BaCa3Pd (I4mm), neutral Ca vacancy (5-fold site), 25-atom cell, from the pure elements by r2SCAN+D3(BJ)-ATM → ΔEf 1.0 eV
Ba₂IrAgN (P4/mmm, tetragonal), neutral vacant N site, 30-atom supercell, referenced to the pure elements by DFT (PBEsol) → ΔEf 3.9 eV